First-principles data

We ran HSE06 hybrid DFT on Sb_{Ga} in ordered GaSb₀.₁₂₅As₀.₈₇₅ (space group No. 216) (16e site (0.62, 0.62, 0.62)) (remark: further charges may be stable) and found that its PL FWHM (300 K, hole capture, initial charge +1) is 0.24 eV.